Simulation summary

According to PET-OMat-S (machine-learned potential), Ru2SrGeP in I4mm, #107 (remark: without LO-TO splitting) has a top optical phonon of 353 cm-1.
At the r2SCAN+rVV10 level, Ni2Pd3Mg in P-3m1, #164 shows a density of states within about 0.2 eV of the Fermi level of 0.742 states/eV per atom, a spin polarisation near the Fermi level of -72.40 % and a largest spin moment on one atom of 0.987 μB.
According to MEAM (force field), D022 Ni3V ((001) in-plane biaxial strain of +1.5%, no out-of-plane cell relaxation) has a lowest optical phonon at the zone centre (negative if imaginary) of 150.3 cm⁻¹.
At the PET-OMat-S (machine-learned potential) level, Ge4C in C2/m, #12 shows a lowest optical phonon at the zone centre (negative if imaginary) of 64.20 cm⁻¹.
According to PET-OMat-S (machine-learned potential), V2Nb3N5 in P-6m2 has a volume of 10.2 Å³/atom.
At the HSE06 hybrid DFT level, ordered KSbS0.5Se1.5 in P1, #1 shows an energy of formation of -0.78 eV/atom.
According to PET-OMat-S (machine-learned potential), ordered Cd0.75Hg0.25S0.5Se0.5 in R3m, #160 (under +1.12% shear between [0001] and [11-20]) (remark: without LO-TO splitting) has a top optical phonon of 262 cm-1.
At the r2SCAN meta-GGA level, Cu3AgNi in Imm2, #44 (biaxially strained by -3% in the (001) plane) shows a lowest optical phonon at the zone centre (negative if imaginary) of 99.38 cm⁻¹.
According to HSE06 hybrid DFT, GaZn2PN4 in I-4, #82 (biaxially strained by +1% in the (001) plane) has a lowest optical phonon at the zone centre (negative if imaginary) of 177.3 cm⁻¹.
According to evGW0@r2SCAN, ordered Mg0.5Zn0.5BeS2 in P-42m, #111 (biaxially strained by -1% in the (001) plane) has a calculated smallest direct gap of 4.838 eV.
At the r2SCAN meta-GGA level, Sc2S2Se in Immm, #71 (+1% uniaxial strain parallel to [001]) shows a lattice constant a of 3.760 Å, a lattice constant b of 5.111 Å, a lattice constant c of 11.98 Å, a density of 3.361 g/cm³, a mean distance to the nearest neighbour of 2.597 Å and a shortest distance from Sc to its first shell of neighbours of 2.569 Å.
At the RPA@r2SCAN level, TlPt3 in Pm-3m, #221 shows an energy of formation of -0.10 eV/atom.
According to DD-RSH-CAM, HOF in P212121 (at 3 GPa) has a calculated band gap of 11.61 eV.
According to PET-OMAD-S (machine-learned potential), AlYSc2O6 in R-3, #148 (remark: without LO-TO splitting) has a top optical phonon of 646 cm-1.
At the MACE-MPA-0+D3(BJ) (machine-learned potential) level, GeCu2O4 in C2/c, #15 (+2.4% uniaxial strain parallel to [100]) shows a volume of 11.1 Å³/atom.
At the DFT-LDA level, AlZnTi2 in P4/mmm, #123 shows an energy of formation of -0.34 eV/atom.